First-principles data

compound; space group; system; functional; result
Sc3TiTa4C8; C2/m; -; DFT-r2SCAN; "adsorption energy of H by r2SCAN -0.73 eV; adsorption energy of Cl by r2SCAN -0.80 eV; adsorption energy of H less that of Cl by r2SCAN 0.07 eV"
MoGeSi; P4/nmm; (001) facet, slab: large; DFT-r2SCAN; "adsorption energy of H by r2SCAN 0.03 eV; adsorption energy of Cl by r2SCAN -0.68 eV; adsorption energy of H less that of Cl by r2SCAN 0.71 eV"
CoSn-type PtTl; -; (0001) facet, slab: large; DFT-r2SCAN; "adsorption energy of H by r2SCAN -0.39 eV; adsorption energy of S by r2SCAN -0.65 eV; adsorption energy of H less that of S by r2SCAN 0.26 eV"
Ni4GeAs; P21/m; (100) facet, slab: large; DFT-r2SCAN; "adsorption energy of H by r2SCAN 0.09 eV; adsorption energy of Cl by r2SCAN -0.87 eV; adsorption energy of H less that of Cl by r2SCAN 0.95 eV"
Ge4Ir4O5; P-1; (001) facet, slab: large; DFT-r2SCAN; "adsorption energy of H by r2SCAN -0.52 eV; adsorption energy of OOH by r2SCAN 2.94 eV; adsorption energy of H less that of OOH by r2SCAN -3.47 eV"
WNi6Sb; P21/m; (001) facet, slab: large; DFT-r2SCAN; "adsorption energy of H by r2SCAN -0.76 eV; adsorption energy of Cl by r2SCAN -1.22 eV; adsorption energy of H less that of Cl by r2SCAN 0.45 eV"
Fe2CoNiSb8; P-1; (010) facet, slab: large; DFT-r2SCAN; "adsorption energy of H by r2SCAN 0.00 eV; adsorption energy of O by r2SCAN 0.85 eV; adsorption energy of H less that of O by r2SCAN -0.86 eV"
Zr4Sb2O; I4/mmm; (001) facet, slab: large; DFT-r2SCAN; adsorption energy of H by r2SCAN -0.11 eV
L12 Ni3Ge; -; (111) facet, slab: large; DFT-r2SCAN; "adsorption energy of H by r2SCAN -0.97 eV; adsorption energy of CH3 by r2SCAN 0.07 eV; adsorption energy of H less that of CH3 by r2SCAN -1.04 eV"
HfTi2N3; Immm; (001) facet, slab: large; DFT-r2SCAN; adsorption energy of H by r2SCAN -0.23 eV
Ni2Pt7Zn7Ga2; Cmmm; (331) facet, slab: large; DFT-r2SCAN; "adsorption energy of H by r2SCAN -0.45 eV; adsorption energy of S by r2SCAN -1.51 eV; adsorption energy of H less that of S by r2SCAN 1.06 eV"
Ti3C2N; P4/nmm; (001) facet, slab: large; DFT-r2SCAN; adsorption energy of H by r2SCAN 0.59 eV